{"compound": "monoclinic HfO2", "space_group": "P21/c, no. 14", "system": "pair made of a C substitutional on O and a Ca substitutional on Hf (C_O–Ca_Hf), charge +2, on the O site with 3 Hf at 2.04 to 2.14 Å, atom: C with 2 O at 1.30 to 1.34 Å, 3 Hf at 2.45 to 2.78 Å and 1 Ca at 2.52 Å, part of the defect", "method": "HSE06 ΔSCF on r²SCAN geometries", "remark": "such values missed their lab check", "C 1s XPS chemical shift vs. interstitial C (q = +4) [eV]": -3.22}
{"compound": "Ir(111) slab with a p(2×2) array of O adatoms in threefold fcc positions (¼ monolayer)", "system": "C atom (bonded to 2 H and 2 C) of intact adsorbed CpH, coverage 0.98 per nm²", "method": "r²SCAN on r²SCAN+rVV10 geometries", "remark": "a bond of the surface opens", "ground-state Bader charge of C [e]": 0.01, "Bader charge of C with the core hole (hole charge included) [e]": -1.07, "extra electrons in the adsorbate's Bader volumes with the core hole relative to the ground state (overestimate of charge transfer)": 0.61}
{"compound": "monoclinic O2Zr", "system": "pair made of a Sc substitutional on Zr and interstitial H (Sc_Zr–H_i), charge 0, atom: Sc with 7 O at 2.10 to 2.21 Å and 1 H at 2.24 Å, part of the defect", "method": "PBEsol ΔSCF on r²SCAN geometries", "remark": "such values missed their lab check, which had only other elements", "Sc 2p XPS chemical shift vs. Sc on the Zr site (q = -1) [eV]": 0.26}
{"compound": "reaction TiCpCl3(g) + 7/2 SiH3N(CH3)2(g) → TiSi2(s) + 7/2 CH3NCH2(g) + 3/2 SiCl2(g) + 5/2 C2H2(g) + 7 H2(g)", "method": "rev-vdW-DF2", "remark": "this method missed its lab check, putting depositions too far uphill", "E_elec(products) − E_elec(reactants) [eV]": 12.94, "ΔG at 200 °C with each gas at 1 bar [eV]": 5.35, "ΔG at 300 °C with each gas at 1 bar [eV]": 4.01, "ΔG at 400 °C with each gas at 1 bar [eV]": 2.65}
{"compound": "amorphous In-Zn mixed oxide with a molar In-to-Zn ratio of 1:2", "system": "O atom (bonded to 1 In and 3 Zn; 2.99 Å from the defect) at an O vacancy (charge 0; the missing O was bonded to 2 In and 1 Zn; nearest metals In at 1.6 Å, Zn at 1.6 Å, In at 2.1 Å, Zn at 2.9 Å and Zn at 3.2 Å)", "method": "r2SCAN", "remark": "not checked against measurements; a learned potential made the glass; with the core hole its sign may differ", "initial-state oxygen 1s core-electron binding energy minus its mean value in the film without defects [eV]": 0.24, "initial-state O 1s core-level binding energy shift relative to the same atom in the defect-free structure [eV]": -0.01}
{"compound": "diamond cubic Si", "space_group": "Fd-3m, no. 227", "system": "pair made of a Ge substitutional and interstitial N (Ge_Si–N_i), net spin 1 μB at charge 0 and 0 μB at charge -1, in a metastable form at charge 0", "method": "DD-r²SCAN", "remark": "such barriers missed their lab check, and real ones can be far lower", "nonradiative electron capture barrier in the Marcus approximation, charge state 0 before capture [eV]": 0.84}
{"compound": "HCHO(a) → HCO(a) + H(a) on Ru(0001) precovered with 1.3 2,4-dimethylpentadienyl/nm²", "system": "1.59 nm² cell, dmpd: 2,4-dimethylpentadienyl", "method": "harmonic transition-state theory on rev-vdW-DF2", "remark": "this method missed its lab check on clean surfaces' barriers; any barrier to entering the layer is left out", "log10 of the reactive uptake coefficient at 300 °C, excluding site blocking by the layer": 0.0}
{"compound": "fourth transition state in the aqueous cleavage of the Si-Si bond of SiF3-Si(GeH3)3 (a cluster model of SiGe) by OH⁻", "system": "3 further explicit waters, etchant at 1 mol/L, associative path; at this point: H transfer", "method": "ωB97M-V/SMD//B3LYP-D4", "net atomic charge of the silicon centre from intrinsic atomic orbitals [e]": 2.02, "leaving Si atom charge (IAO) [e]": -0.24}
{"compound": "intermediate of the gas-phase reaction MoH2Cp2 + Si(OCH3)(OSiH3)3 → MoH(OSi(OSiH3)3)Cp2 + CH4", "system": "singlet, whose only reacting bonds are the old Mo-H and the new C-H; second reactant: a molecular model of a methoxy group; surface modeled: silica", "method": "PBE0-D3(BJ)//ωB97X-D3(BJ)", "remark": "not checked against measurements", "ΔH(298 K) relative to separated reactants [kJ mol⁻¹]": 78.5}
{"compound": "Mn diffusion along the fcc-Cu (001) Σ5 twist grain boundary", "method": "r2SCAN", "remark": "this method missed its lab check", "E_m of the substitutional Mn–Cu vacancy pair along [310] [eV]": 0.40}
{"compound": "bare (100) face of diamond, reconstructed 2×1 with symmetric dimers", "system": "reacted acetylacetone (enol) (split into C5H7O2 (on C) and H (on C)), coverage 0.99 per nm²", "method": "r²SCAN on r²SCAN+rVV10 geometries", "remark": "other products may be lower", "ΔE_vac relative to the adsorbate-free surface [eV]": -0.76}
{"compound": "cubic AlMo3", "space_group": "Pm-3n, no. 223", "system": "freestanding nanowire (growth direction [111], diameter 0.74 nm), 24 atoms per repeat, as Al6Mo18", "method": "r2SCAN", "remark": "not checked against measurements; magnetic here, unlike the bulk, perhaps spuriously", "energy per atom relative to the bulk crystal at 0 K [eV per atom]": 1.563, "excess energy normalized by the nominal surface area at 0 K [J m⁻²]": 3.04}
{"compound": "reaction H2* → 2 H* on Al/Ir-terminated IrAl(110) precovered with 3.9 Al per nm²", "system": "1.02 nm² cell", "method": "r²SCAN+rVV10//rev-vdW-DF2", "remark": "the same calculation in rev-vdW-DF2 missed its lab check on clean surfaces' barriers", "barrier height from the adsorbed reactant to the transition state [eV]": 1.18, "reverse activation barrier from the separately adsorbed products [eV]": 2.64, "energy of the activated complex relative to the reactant in the gas phase [eV]": 1.11}
{"compound": "short-circuited TiN(111)/Hf0.5Zr0.5O2(001)/TiN(111) capacitor with a polar Pca2_1 film and Ti-terminated electrodes", "system": "8 cation planes thick, ordered alloy, rock-salt TiN strained to fit the film, single domain, polarization counted from cubic fluorite, with Ge in place of all the outermost cations at its top interface, polarized toward the top interface", "method": "r²SCAN+rVV10", "remark": "not checked against measurements; an interface reacted", "out-of-plane internal field E_int in the film (positive if parallel to the polarization) [MV/cm]": 3.9}
{"compound": "am-Ga2O3", "system": "Ga atom (bonded to 4 O; 3.93 Å from the defect) at an O vacancy (charge 0; the missing O was bonded to 3 Ga; nearest metals Ga at 1.4 Å, Ga at 1.6 Å, Ga at 2.3 Å, Ga at 3.1 Å and Ga at 3.6 Å)", "method": "HSE06 on r²SCAN geometries", "remark": "such values missed their lab check; a learned potential made the glass; the sign means little, as η is near 1", "NQCC C_Q for Ga-71 [MHz]": -26.3}
{"compound": "initially bare TiN(100), after adding 8.4 Cl per nm²", "system": "one impact of a neutral 25 eV Ar atom, incident along the normal, on a line that passes 1.36 Å from Cl 2.2 Å above the top and 1.01 Å from N 0.3 Å below the top, slab at 0 K, at the moment of the greatest force on the projectile", "method": "r2SCAN", "remark": "not checked against measurements; one trajectory, not a mean", "E_pot − E_pot(slab at rest, projectile at ∞) [eV]": 12.78}
{"compound": "nitrided 4H-SiC/SiO2 stack with (0001) and (000-1) interfaces", "system": "C atom (bonded to 4 Si at 1.88 to 1.98 Å; 2.3 Å from the defect's centre; 1.2 Å into the 4H-SiC from the interface at the Si face (0001) of 4H-SiC) at interstitial H (charge -1; 2.5 Å into the 4H-SiC from the interface at the Si face (0001) of 4H-SiC) in a stack", "method": "PBEsol ΔSCF on HSE06 geometries", "remark": "atoms' shifts narrowly missed their lab check; one small model of the interface", "C 1s core-level shift relative to the same atom in the defect-free structure [eV]": -0.59, "C 1s core-level shift in the initial-state approximation, with respect to the same atom in the absence of the defect [eV]": -0.57, "final-state component of the C 1s CLS vs. the same atom in the defect-free cell [eV]": -0.02}
{"compound": "the reaction CCO* → C2* + O* on Rh(111) precovered with 3.0 CHC per nm²", "system": "1.01 nm² cell", "method": "harmonic transition-state theory on optB88-vdW//rev-vdW-DF2", "remark": "the same calculation in rev-vdW-DF2 missed its lab check on clean surfaces' barriers", "log10 k_fwd (s⁻¹) at 200 °C": -16.7, "log10 k_fwd (s⁻¹) at 300 °C": -11.6, "log10 k_fwd (s⁻¹) at 400 °C": -8.0, "log10 of the site-normalized backward rate constant in s⁻¹ at unit coverages, 300 °C": -0.3}
{"compound": "orthorhombic O3PbZr", "system": "interstitial Cr (Cr_i)", "method": "r2SCAN", "remark": "this charge state isn't settled", "nearest-neighbour distance d_NN of Cr (neighbour: O), charge -2 [Å]": 2.03, "nearest-neighbour distance d_NN of Cr (neighbour: O), charge -4 [Å]": 2.04}
{"compound": "wurtzite OZn", "space_group": "P63mc, no. 186", "system": "pair made of an Ag substitutional on Zn and a Na substitutional on Zn (Ag_Zn–Na_Zn), charge 0, spin 1, about Cs symmetry, nucleus: O with 2 Zn at 1.95 Å, 1 Ag at 2.06 Å and 1 Na at 2.24 Å, 2.06 Å from the atom with the most spin", "method": "HSE06", "Fermi contact hyperfine coupling a_iso of ¹⁷O [MHz]": -23.1, "¹⁷O anisotropic hfi parameter (A∥ − a)/2 [MHz]": -32.6, "nuclear quadrupole coupling constant of ¹⁷O [MHz]": -8.50, "nuclear quadrupole coupling asymmetry η": 0.64, "Voronoi atomic spin population ρ [electrons]": 0.434, "spin-up minus spin-down s occupation in the atom's PAW sphere [electrons]": 0.009}
{"compound": "tetragonal Al2AsSb", "space_group": "P-4m2, no. 115", "system": "Br substitutional on Sb (Br_Sb), an ordered alloy, with the pure elements as reservoirs", "method": "rev-vdW-DF2 with HSE06 band edges", "remark": "not checked against measurements", "formation energy ΔE_f with the Fermi level at the center of the bandgap [eV]": 0.41, "favoured charge state with the Fermi energy at the middle of the band gap [e]": 2}
{"compound": "orthorhombic antipolar Hf0.5Zr0.5O2 (space group No. 61, Pbca) containing aluminum on 6.25% and tungsten on 3.12% of its cation sites", "system": "stress-free, one quasi-random Zr15Hf14Al2WO64 cell", "method": "HSE06 on r²SCAN+rVV10 geometries", "remark": "not checked against measurements", "theoretical band gap (counting any defect levels) [eV]": 4.08}
{"compound": "rutile O2Sn", "space_group": "P42/mnm, no. 136", "system": "Bi substitutional on Sn (Bi_Sn), charge 0, spin 1/2, about D2h symmetry, nucleus: Sn with 6 O at 2.06 to 2.07 Å, 5.73 Å from the atom with the most spin, mean of 8 alike", "method": "PBEsol on HSE06 geometries", "Voronoi atomic spin population ρ [electrons]": 0.002}
{"compound": "the reaction Mo((CH3)3CN)2Cl2* → Mo((CH3)3CN)Cl2* + (CH3)3CN* on Mo(110) precovered with 24.0 B per nm²", "system": "1.75 nm² cell", "method": "rev-vdW-DF2", "remark": "this method missed its lab check on clean surfaces' barriers; the barrier may be far too high, as the path may not begin at the reactant's lowest pose; the search may have missed a lower arrangement of the layer", "energy of the activated complex relative to the reactant in the gas phase [eV]": -1.20}